When the band of the rock of CH3 bonded to N (mixed with the antisymmetric N-C stretch of CH3 bonded to N; the 2nd highest in wavenumber of 3 such; 8 modes per cell) at the reacting site after the step O-H* + Mo(NMe2)4 → O-Mo(NMe2)3* + HNMe2 on α-cristobalite SiO2(101) with 4.9 single silanols per nm² (1.6 nm² cell) is calculated with rev-vdW-DF2 (remark: not checked against measurements; the product may have lower forms), the absolute IR intensity A per cell (E-field perpendicular to the surface) is 120 km/mol.
When a Zn atom (bonded to 4 O; 2.84 Å from the defect) at an O vacancy with one H 3.7 Å away (charge -1; as H on metal; the missing O was bonded to 1 In and 2 Zn; the metals nearest to the vacant site are Zn at 1.7 Å, In at 1.8 Å, Zn at 1.8 Å, Zn at 3.0 Å and In at 3.4 Å) in amorphous In-Zn oxide (In:Zn = 2:1) is calculated with r2SCAN (remark: not checked against measurements; a learned potential made the glass; it may ionize in a larger cell; metals trap two of the electrons, and in HSE06 such forms are almost never as stable as charge +1; without the cell's charged background, about 0.2 eV higher per unit of positive charge; with the core hole its sign may differ), the initial-state Zn 1s core-level shift (CLS) from the mean Zn binding energy in the defect-free film is -0.26 eV and the Zn 1s binding energy shift in the initial-state approximation, relative to the same atom without the defect is 0.04 eV.